amorphous silicon oxycarbide with 9% C and no H (modelled as Si42C10O64), one CO2 molecule, at one cell's bottleneck, in a ring of 6 Si, 2 C and 4 O atoms, centred 1.61 Å from the nearest atom of the undisturbed glass, closest contact O to O 2.32 Å, at the transition state by r²SCAN+rVV10 (remark: the glass is a bond-switching model; for the intact gas, which may also react with the glass) => ω_harm of the guest (7th highest mode, fixed host) 300 cm⁻¹, ω_harm of the guest (8th highest mode, fixed host) 190 cm⁻¹
decomposition of surface-bound AlHBr to surface-bound AlBr and hydrogen adatom on Mo(110) by optB88-vdW//rev-vdW-DF2 (remark: the same calculation in rev-vdW-DF2 missed its lab check; a bond is so stretched that an adsorbate may be little more than its pieces) => intrinsic activation energy of the surface step, from the adsorbed reactant 0.15 eV
W (110), bare, reaction MoF6 → MoF5* + F* at a full inhibitor layer of trimethoxy(propyl)silane (bound by Si(nPr)(OMe)3 → SiC5H13O2* + CH2O* + ½ H2; 2.0 per nm²), less one molecule per cell,, in-plane cell area 1.48 nm², pressure of the gas 10 Pa by transition-state theory on optB88-vdW//r²SCAN+rVV10 (remark: not checked against measurements; from a constrained structure, not a true saddle; other bonds change too; the reference layer relaxed to a lower form; with estimated vibrations) => log10 of the first-order rate constant for reaction of the adsorbed species, in s⁻¹, at 400 °C 12.5
aqueous half-reaction [MoF3(OH)2(H2O)]⁻ + H⁺ + e⁻ ⇌ [MoF3(OH)(H2O)2]⁻ by ωB97M-V/C-PCM//B3LYP-D4 with no outer waters (remark: the same calculation in ωB97M-V/SMD missed its lab check) => standard reduction potential vs. SHE -0.47 V
BN (P-6m2, hexagonal) by rev-vdW-DF2 => nearest-neighbor B-B distance 2.510 Å, minimum B-N distance 1.449 Å, nearest-neighbor N-N distance 2.510 Å
HfO2/Si(001), Si dangling bond (backed by three Si) with Sb in place of the Si (charge 0; 0.3 Å into the Si from the interface; nearest its centre are Sb at 0.0 Å, Si at 2.5 Å and Si at 2.6 Å) in a stack by PBEsol on HSE06 geometries (remark: atoms' shifts narrowly missed their lab check; one small model of the interface) => defect-induced initial-state Si 2p CLS of a single atom at 2.5 Å from the centre of the defect 0.18 eV, defect-induced chemical shift of the silicon 2p binding energy (initial state, one atom, lower-valued of 2 environments at 2.6 Å from the defect centre) 0.21 eV, initial-state Si 2p core-electron binding energy shift (ΔCEBE) induced by the defect on one atom lying 2.6 Å from its centre, the higher in value of 2 classes at that radius 0.29 eV, defect-induced initial-state O 1s CLS of a single atom at 3.3 Å from the centre of the defect 0.04 eV, defect-induced initial-state Hf 4f CLS of a single atom at 3.3 Å from the centre of the defect -0.04 eV, defect-induced Si 2p core-level binding energy shift (initial-state approximation, mean of 2 atoms at 3.8 Å from the defect centre) 0.04 eV
atomic H adsorbed on Ge(100)-(2×1), with one SH and one H on each dimer, and every SH on the same side of the row, coverage of 0.78 nm⁻² by HSE06-D3//r²SCAN+rVV10 (remark: not checked against measurements; a bond of the surface opens) => binding energy to the surface (negative if bound) -1.46 eV, adsorption energy relative to ½ H2 0.80 eV
InGaZnO4 (P2/m, monoclinic), Li-on-Zn substitution (Li(Zn)), ordered cations, spin moment of 1 μB in the 0 charge state and 0 μB in the -1 charge state by DFT-r2SCAN (remark: depends on the cell's size; from an extrapolated curve; such barriers missed their lab check, and real ones can be far lower) => classical activation energy for electron capture at charge 0, from the CC diagram 1.08 eV, Marcus-theory energy barrier to electron capture, initial charge 0 1.63 eV, hole capture barrier Eb (classical, CCD, initial charge state q = -1) 0.03 eV, hole capture barrier from Marcus theory (initial charge state -1) 0.04 eV
the gas-phase dissociation ZrCl → Zr + Cl by CCSD(T)//ωB97X-D3(BJ) (remark: not checked against measurements; a ground state's spin is unsure; an atom's spin-orbit lowering may be too small) => bond dissociation energy at 0 K 4.48 eV
the gas-phase dissociation CuCp(C2H4) → Cu(C2H4) + Cp by PBE0-D3(BJ)//ωB97X-D3(BJ) (remark: not checked against measurements) => bond dissociation energy at 0 K 3.73 eV
Bi adatom defect in free-standing monolayer MoSe2 (2H phase) by rev-vdW-DF2 => stable charge state at midgap Fermi level 0.00 e
gaseous SiN⁻, singlet, anion of: silicon mononitride by ωB97X-D3(BJ) => Hirshfeld charge q(Si) -0.31 e, Hirshfeld charge q(N) -0.69 e
amorphous In-Ga-Zn oxide (In:Ga:Zn = 2:2:1), O atom (bonded to 2 In and 1 Ga; 3.29 Å from the defect) at interstitial H (charge -1; as a hydroxyl; nearest metals Ga at 2.3 Å, In at 2.4 Å, In at 2.4 Å, Zn at 2.5 Å and Ga at 2.5 Å) by DFT-r2SCAN (remark: not checked against measurements; a learned potential made the glass; it may ionize in a larger cell; metals trap two of the electrons, and in HSE06 such forms are almost never as stable as charge +1; without the cell's charged background, about 0.2 eV higher per unit of positive charge; with the core hole its sign may differ) => O 1s binding energy shift in the initial-state approximation, relative to the O mean in the pristine film -0.22 eV, ΔEB(O 1s, initial state) with respect to the same site in the defect-free cell 0.23 eV
rock-salt MgO with 4 Be for Mg in 16 formula units, one quasi-random cell, (111) film at 0% biaxial strain, space group P1 by r²SCAN+rVV10 (remark: not checked against measurements; for one orientation of the dopants) => CN_eff(Mg) 5.8, maximum magnesium offset with respect to its site in the ideal structure 0.25 Å, maximum oxygen offset with respect to its site in the ideal structure 0.30 Å
Si-O cleavage by aqueous acetic acid in a Si(OSiH3)F2-OSiH3 cluster representing SiO2, microsolvated by 3 extra waters, 1 mol/L etchant, associative route by ωB97M-V/SMD//B3LYP-D4 (remark: this method missed its lab check) => contribution of the gas-phase electronic energy to Δ‡G at T = 25 °C 4.0 kJ/mol, implicit solvation contribution to the free energy barrier at 25 °C 7.9 kJ/mol, zero-point component ΔE_ZPE of the Gibbs activation energy at 25 °C 5.3 kJ/mol, thermal enthalpy component of the free energy barrier at 25 °C -1.1 kJ/mol, entropy term (-TΔS) of the free energy barrier at 25 °C 61.1 kJ/mol
monoclinic ZrO2, Ru(i) diffusion, path: the lowest for long-range travel along one line, charge +4 by DFT-r2SCAN (remark: a rival form or path lies close; the supercell may bias an open shell's anisotropy; a doubtful electronic state; not checked against measurements) => energy barrier to migration with the cell volume changed hydrostatically by -1.5% 3.026 eV, energy barrier to migration with the cell volume changed hydrostatically by +1.5% 2.836 eV, migration energy at -2% biaxial strain in the (001) plane 3.203 eV, migration energy at +2% biaxial strain in the (001) plane 2.624 eV, migration barrier Em, uniaxially stressed along [100] to -1% strain 2.924 eV, migration barrier Em, uniaxially stressed along [100] to +1% strain 2.949 eV
polar orthorhombic (Pca21) HfO2 with Sc on 6.25% of the cation sites and compensating vacancies on 1.56% of the O sites, (111) film, +1% biaxial strain, Hf30Sc2O63 SQS cell, single domain, axis 1 = long axis, axis 3 ∥ P (fluorite reference) by r²SCAN+rVV10 (remark: not checked against measurements) => 33 component of the piezoelectric stress tensor e -1.14 C m⁻², 31 component of the piezoelectric stress tensor e -1.70 C m⁻², 32 component of the piezoelectric stress tensor e -1.39 C m⁻², 15 component of the piezoelectric stress tensor e -0.26 C m⁻², 24 component of the piezoelectric stress tensor e 0.62 C m⁻²
gaseous GeH(NMe2), name: (dimethylamido)hydridogermanium by binary-encounter-Bethe (BEB) theory on Hartree-Fock orbitals with an ωB97M-V threshold (remark: not checked against measurements) => total electron-impact ionization cross section at 10 eV 0.392 Å², total electron-impact ionization cross section at 12 eV 1.20 Å², total electron-impact ionization cross section at 15 eV 2.47 Å², total electron-impact ionization cross section at 20 eV 5.03 Å², total electron-impact ionization cross section at 30 eV 8.66 Å², total electron-impact ionization cross section at 50 eV 11.4 Å²
ferroelectric orthorhombic HfO2, oxygen divacancy (V(O)–V(O)), charge +1, spin 1/2, on the O site with 3 Hf at a mean 2.10 Å and the O site with 4 Hf at a mean 2.18 Å, about C1 symmetry, nucleus: Hf with 6 O at 2.03 to 2.20 Å, 5.12 Å from the atom with the most spin by DD-PBE0 on HSE06 geometries (remark: the electron may be partly the host's own) => Voronoi spin population of the atom 0.028 electrons
gas-phase dissociative ionization e⁻ + AlMe(NMe3) → Al(NMe3) + CH3⁺ + 2 e⁻ by B2GP-PLYP-D3(BJ)//ωB97X-D3(BJ) (remark: not checked against measurements) => thermochemical threshold at 0 K 12.65 eV
TiN(111)/Hf0.5Zr0.5O2 (orthorhombic)/TiN(111) + 5.6 O/nm², N atom (bonded to 6 Ti at 2.06 to 2.16 Å; 1.0 Å into the electrode from the electrode's outer plane that the polarization points towards) in a stack by DFT-r2SCAN (remark: one small model of the interface; the oxide has a head-to-head domain wall) => ground-state QTAIM charge of N -1.89 e
diamond cubic Si (Fd-3m, cubic), Ag on a lattice site (Ag(Si)) by DD-RSH-CAM (remark: unreliable, as a larger cell changes the relaxation energy greatly) => average phonon energy ⟨ħω⟩ for electron trapping at a defect of charge +1 38 meV
threefold-coordinated Ga atom with one dangling bond and three N neighbours, near the interface between SiO2 and the polar faces of Al0.25Ga0.75N, 0.6 Å into the Al0.25Ga0.75N from interface 1, the metal face, (0001), of Al0.25Ga0.75N against SiO2, total charge 0, reaction: Ga• + H2O → Ga-OH + H by RPBE (remark: one path at one site in one model; the released atom ends up bonded, not free; may include a change elsewhere in the stack; the reactants have a lower arrangement; not checked against measurements) => activation energy of the forward reaction 1.47 eV
SiF3N(CH3)2(ads) → N(CH3)2(ads) + SiF3(ads) on mixed-terminated (Co/Si) CoSi(100) by harmonic transition-state theory on RPBE//rev-vdW-DF2 (remark: a lower minimum than the products' lies just after the saddle; the saddle is mainly another motion than the bond's breaking) => log₁₀(k_−1/s⁻¹), reverse step, per site with θ = 1 for each reacting adsorbate, T = 300 °C -0.4
homogeneous gas reaction in which Mo(C6H6)(CO)2 oxidatively adds SiH4 to afford MoH(C6H6)(SiH3)(CO)2 by ωB97M-V//ωB97X-D3(BJ) (remark: this method missed its lab check on transition metals' reaction enthalpies; the bond is only partly broken in the product) => ΔrH(298 K) -128.8 kJ/mol, reaction Gibbs energy ΔrG at 100 °C and 1 bar -73.8 kJ/mol, reaction Gibbs energy ΔrG at 200 °C and 1 bar -59.0 kJ/mol, reaction Gibbs energy ΔrG at 300 °C and 1 bar -44.3 kJ/mol, reaction Gibbs energy ΔrG at 400 °C and 1 bar -29.8 kJ/mol
dissociation of SiHBr2* into SiBr2* and H* on Si-terminated hexagonal MoSi2(10-11) by harmonic transition-state theory on optB88-vdW//rev-vdW-DF2 (remark: the same calculation in rev-vdW-DF2 missed its lab check on barriers; the surface itself rearranges; no saddle, as the path falls straight to the products) => lg(k_fwd/s⁻¹) at 200 °C 13.0, lg(k_fwd/s⁻¹) at 300 °C 13.0, lg(k_fwd/s⁻¹) at 400 °C 12.9
Se vacancy with added N near the interface of amorphous HfO2 on monolayer WSe2, within 1L WSe2, 1.6 Å away from interface no. 1 by HSE06+D3(BJ) (remark: one site in one model; this method missed its lab check) => thermodynamic charge transition level ε(0/-1) relative to the valence band maximum of monolayer WSe2 0.31 eV
Sc-doped wurtzite GaN with Sc on 33.3% of cation sites, (0001) film, εxx = εyy = -3%, single SQS cell (Ga32Sc16N48), single ferroelectric domain by r²SCAN+rVV10 => clamped-ion piezoelectric constant e33 -1.06 C m⁻², piezoelectric tensor component e33, internal-displacement contribution 1.86 C m⁻², clamped-ion C33 400 GPa
gas-phase reaction SbEt3 + NH3 → SbEt2(NH2) + C2H6 by transition-state theory on ωB97M-V//PBE0-D3(BJ) (remark: not checked against measurements; the barrier from the reactants' complex may be much higher) => log10 k_eff (s⁻¹) per molecule at 100 Pa co-reactant pressure and 200 °C -19.8, log10 k_eff (s⁻¹) per molecule at 100 Pa co-reactant pressure and 300 °C -15.9, log10 k_eff (s⁻¹) per molecule at 100 Pa co-reactant pressure and 400 °C -13.1
CuAu-ordered GaAlAs2 (P-4m2, tetragonal), Sn-on-As substitution (Sn(As)), chemically ordered alloy by DD-RSH-CAM (remark: a lower state may be missing; this method missed its lab check) => (0/−) acceptor level above the valence band 0.61 eV, (0/−) acceptor level below the conduction band 1.42 eV
rutile TiO2 (P42/mnm), interstitial H, charge 0, spin 1/2, about C1 symmetry, nucleus: O with 3 Ti at 1.89 to 2.05 Å, 2.05 Å from the atom with the most spin by r²SCAN on HSE06 geometries (remark: the sign means little, as η is near 1) => ¹⁷O quadrupolar coupling constant CQ 1.30 MHz
gas-phase dissociation ZrCpF2 → ZrCpF + F by PBE0-D3(BJ)//ωB97X-D3(BJ) (remark: not checked against measurements) => bond dissociation energy at 0 K 6.52 eV